DFT results

According to r2SCAN meta-GGA, the Te(O) defect in beta-gallia (C2/m, #12) (oxygen site having 3 gallium neighbours, mean distance 1.91 Å, excess of spin-up over spin-down worth 0 μB at charge +2 and 1 μB at charge +1) (remark: a lower electronic state was found; one charge is never the lowest (negative U); from an extrapolated curve; such values missed their lab check) has an energy released on relaxing charge state +1 from the equilibrium geometry of charge state +2 to its own of 1.75 eV and an electron–phonon coupling strength (Huang–Rhys factor) in charge state +1, from the geometry of charge state +2 of 51.
At the r2SCAN on r2SCAN+rVV10 geometries level, a Si atom (in C6H15O3Si; bonded to 3 O, and to O of the surface) of reacted Si(OEt)4 (split into C6H15O3Si (on O) and C2H5O (on Si)) on dried amorphous SiO2, with strained, exposed Si and 1.4 free OH per nm² (coverage 0.69 per nm²) (remark: one small patch, and a learned potential made the glass; the surface is metastable, as it has a lower form; other products may be lower) shows a ground-state partial charge on Si from Bader analysis of 3.21 e, a Bader atomic charge q(Si) in the core-hole final state, hole charge counted of 3.44 e and an adsorbate Bader electron gain in the core-hole state (overstates charge transfer) of 0.22.
According to HSE06 hybrid DFT, Ti on Hf's site next to a vacancy of O in monoclinic HfO2 (P21/c) (charge 0, spin 1, on the O site with 3 Hf at a mean 2.08 Å, about C1 symmetry, nucleus: Ti with 6 O at 2.04 to 2.26 Å, part of the defect and with the most spin) (remark: transition-metal guests' couplings missed their lab check; the orbital term is left out, and may be large) has an anisotropic HFCC b(⁴⁷Ti) in A∥ = A_iso + 2b of 8.65 MHz.
According to PBE0-D3(BJ)//ωB97X-D3(BJ), I⁻ formation from gaseous InF2I by electron-induced ion-pair dissociation, leaving InF2⁺ (remark: not checked against measurements) has a thermodynamic threshold energy at 0 K of 8.64 eV.
At the rev-vdW-DF2 level, Al adlayer on the Cu(111) surface (0.9 nm² of surface per periodic cell) shows a φ (coverage 1.1 nm⁻²) of 4.66 eV, an average QTAIM (Bader) charge per adsorbate at 1.1 nm⁻² of 0.80 e, a φ (coverage 13.3 nm⁻²) of 4.49 eV, an average QTAIM (Bader) charge per adsorbate at 13.3 nm⁻² of 0.37 e, a φ (coverage 15.5 nm⁻²) of 4.29 eV and a φ (coverage 17.7 nm⁻²) of 4.07 eV.
At the DD-PBE0 on HSE06 geometries level, the Mg(Si) defect in 4H-silicon carbide (P63mc, #186) (4H polytype, charge -1, spin 1/2, on the quasi-cubic site of Si, about Cs symmetry, nucleus: Mg with 4 C at 2.06 to 2.18 Å, part of the defect, 2.18 Å from the atom with the most spin) shows a ²⁵Mg quadrupolar coupling constant CQ of 14.5 MHz and an integrated spin magnetization in the atom's Voronoi volume of 0.047 electrons.
According to r2SCAN meta-GGA, an In atom (bonded to 6 O; to 5 O without the defect; 3.86 Å from the defect) at interstitial H (charge -1; as H on metal; nearest metals Ga at 1.5 Å, In at 2.3 Å, In at 2.5 Å, In at 3.3 Å and Ga at 3.4 Å) in amorphous oxide of In and Ga in the atomic ratio 3:1 (remark: not checked against measurements; a learned potential made the glass; usually not the lowest form at this charge; includes a lasting rearrangement of the glass; without the cell's charged background, about 0.2 eV higher per unit of positive charge; with the core hole its sign may differ) has an initial-state ΔBE(In 1s) vs. the In mean in the defect-free film of 0.09 eV and a ΔEB(In 1s, initial state) with respect to the same site in the defect-free cell of 0.04 eV.
According to DD-RSH-CAM, S on N's site in InAl7N8 (Cm) (an ordered alloy, on the 2a site with 4 Al neighbours at a mean 1.94 Å) (remark: a further charge may be stable; this method missed its lab check) has a max. stable charge state q of 1 e and a lowest value of q among the stable charge states of 0.00 e.